DFT results

GaTaAs2I2 (Pm), at 1 GPa | PBE+D3(BJ) | volume 24.9 Å³/atom
W4SSe6Te (Cm), -0.75% biaxial strain in the (100) plane | optB88-vdW | theoretical smallest direct gap 1.274 eV
tungsten disulfide (P63/mmc), -1% biaxial strain in the (0001) plane | PET-OMat-S+D3(BJ) (machine-learned potential) | lowest optical phonon at the zone centre (negative if imaginary) 22.65 cm⁻¹
magnesium tin oxide (MgSn3O4) (Cm), +2.4% uniaxial strain along [001] | r²SCAN+rVV10 | lowest optical phonon at the zone centre (negative if imaginary) 24.03 cm⁻¹
D022 tantalum trialuminide | PBEsol | density of states within about 0.2 eV of the Fermi level 0.157 states/eV per atom | mean Fermi velocity 3.429 10⁵ m/s
hafnium zirconium chromium nitride (HfZrCrN3) (P3m1) | r²SCAN+rVV10 | net moment 0.00 μB/atom
ScInAl2N4 (P3m1), -2% biaxial strain in the (10-10) plane | CHGNet 0.3.0 (machine-learned potential) | energy relative to the unstrained cell 6.358 meV/atom | mean in-plane stress, positive in tension -3.890 GPa
ordered Ge0.5Si0.5O2 (Pmn21), +4.5% shear strain between [001] and [100] | CHGNet 0.3.0 (machine-learned potential) | energy relative to the unstrained cell 7.660 meV/atom | shear stress 6.142 GPa
manganese tin selenide (MnSnSe3) (R3), spins ferromagnetic | r²SCAN (remark: doubtful: it includes the strain energy of another functional's geometry) | energy of formation -0.54 eV/atom
lead zirconium titanium oxide (Pb3ZrTi2O9) (Cmm2), +2.25% shear strain between [010] and [100] | PBE (remark: doubtful) | mean electron mass 1.15 m_e
cadmium tin oxide (CdSn3O4) (P4mm) | HSE06@PBE | theoretical band gap 1.15 eV
ordered Cd0.5Zn0.5O (R3m) | PBE (remark: doubtful: the gap is so narrow that the bands may be crossed or inverted) | theoretical smallest direct gap 0.020 eV
In6GaSbAs6 (R3m), at 1.5 GPa | WC | volume 28.1 Å³/atom
Bi2Te2Se, atomically thin sheet, +1.6% biaxial strain in its plane | PET-MAD-S 1.6 (machine-learned potential) (remark: without LO-TO splitting) | top optical phonon 162 cm-1
ordered Sn0.125Si0.375Ge0.5 (P3m1), +0.5% biaxial strain in the (11-20) plane | PET-OMat-S (machine-learned potential) | energy relative to the unstrained cell 0.503 meV/atom | mean in-plane stress, positive in tension 0.683 GPa
strontium ytterbium magnesium antimonide (SrYbMg4Sb4) (P2/m) | PBEsol | bulk modulus 42 GPa
yttrium scandium indium nitride (YScInN3) (P3m1) | PBE | lowest optical phonon at the zone centre (negative if imaginary) 99.04 cm⁻¹ | mean electronic relative permittivity 9.354 | long-wavelength refractive index (mean over directions) 3.058 | birefringence (extraordinary less ordinary index) -0.058
zirconium titanium molybdenum silicide (ZrTi3Mo4Si8) (C2), -2.25% uniaxial strain along [100] | PBEsol | lattice constant a 5.779 Å | lattice constant b 10.39 Å | lattice constant c 8.445 Å | density 5.881 g/cm³ | mean distance to the nearest neighbour 2.566 Å | shortest distance from Mo to its first shell of neighbours 2.535 Å
manganese cobalt nitride (Mn2Co2N) (Cmmm), +1.5% uniaxial strain along [100], other dimensions held | PBE | density of states within about 0.2 eV of the Fermi level 0.742 states/eV per atom | largest spin moment on one atom 2.541 μB | energy relative to the unstrained cell 1.869 meV/atom | uniaxial stress, positive in tension 3.989 GPa
AlB3N4 (Pmm2) | GFN1-xTB (tight binding) (remark: doubtful: it relaxed to a cell whose proportions differ from the given one's by over 8%) | volume 11.5 Å³/atom
sodium lithium cobalt oxide (NaLiCo2O4) (Pmm2), -1.6% uniaxial strain along [001] | PET-OMAD-S (machine-learned potential) | energy relative to the unstrained cell 0.437 meV/atom | uniaxial stress, positive in tension -0.871 GPa
ordered Hf0.5Zr0.5O2 (P-4m2), +1.6% biaxial strain in the (001) plane, other dimensions held | LDA | mean electron mass 0.81 m_e
MgAl2CGe (P3m1), +2.4% uniaxial strain along [0001] | r²SCAN | volume 15.5 Å³/atom
intermetallic YCu (Pm-3m) | PBEsol | volume 19.9 Å³/atom
ZrTiSeS3O2, sheet, +1% biaxial strain in its plane | HSE06 | theoretical smallest direct gap 1.752 eV
VMoSe3S (P3m1), on the lattice of WMoSe3S | optB86b-vdW | density of states at the Fermi level 0.245 states/eV per atom | spin polarisation near the Fermi level -22.29 % | largest spin moment on one atom 0.812 μB
intermetallic MnFePdNi5 (P4/mmm), -1.5% biaxial strain in the (001) plane | LDA | theoretical band gap 0.00 eV
intermetallic PdAg3Cu2Sn2 (Pm) | LDA (VWN) | density of states within about 0.2 eV of the Fermi level 0.306 states/eV per atom
2H-SiC (P63mc), -1% uniaxial strain along [0001] | PET-OMAD-S (machine-learned potential) | energy relative to the unstrained cell 1.795 meV/atom | uniaxial stress, positive in tension -5.621 GPa
Ta2N (P-31m) | MACE-MPA-0 (machine-learned potential) | volume 13.6 Å³/atom
BaMg2Bi2 (P-3m1), -1.5% biaxial strain in the (0001) plane | PBE | strain normal to the (0001) plane 0.955 %
BST50 (Amm2) | TPSS | mean electron mass 0.61 m_e